First-principles data

Ag₂InAsS₄ (#40) | mBEEF (remark: doubtful: it includes the strain energy of another functional's geometry) | formation energy: -0.3 eV per atom
LiIrS₂ (#164) | r2SCAN meta-GGA | volume: 16 Å³ per atom
La₂HfO₂ (#139) | r2SCAN+SOC | density of states within about 0.2 eV of the Fermi level: 1.323 states/eV per atom
YRh₂P₂ (#129) | DFT-LDA | density of states within about 0.2 eV of the Fermi level: 0.462 states/eV per atom
η-AuSn₄ (#68), [010]–[001] shear strain: +4.5% | MACE-MPA-0 (machine-learned potential) | energy relative to the unstrained cell: -0.419 meV/atom | shear stress: -0.038 GPa
MgB₄ (#62) | PBEsol+D3(BJ) | theoretical smallest direct gap: 0.747 eV
AgZnCdTlS₄ (#40) | AM05 (remark: doubtful: it includes the strain energy of another functional's geometry) | formation energy: -0.4 eV per atom
C₆FI₂N₃O₆ (#5), under uniaxial strain of +2% in the [001] direction | HSE06+D3 | longest distance from F to its first shell of neighbours: 1.315 Å | mean transverse strain: -0.799 %
ordered Mg₀.₅Hg₀.₅S (#26) | AM05 | formation energy: -0.8 eV per atom
K2Ti4O9 (C2/m), at 12 GPa | r2SCAN meta-GGA | volume: 12 Å³ per atom
Li2AgIn (F-43m) | DFT (PBEsol) | theoretical band gap: 0.0 eV
IrRh₅Al₈ (#10), -0.75% biaxial strain parallel to (001) | r2SCAN meta-GGA | volume: 15 Å³ per atom
BaMn₂Al₂ (#139) | PBEsol+DMFT | theoretical band gap: 0.0 eV
Co₃GeSi (#63), (001) in-plane biaxial strain of -2.4%, no out-of-plane cell relaxation | DFT (PBEsol) | magnetic moment: 0.2 μB per atom
Ba2AgLiTe2F2 (P-4m2), +6.75% shear strain between [001] and [100] | SevenNet-l3i5 (machine-learned potential) | energy relative to the unstrained cell: 6.797 meV/atom | shear stress: 1.265 GPa
Cu₃AgNb₄O₁₂ (#1) | r2SCAN meta-GGA | volume: 11 Å³ per atom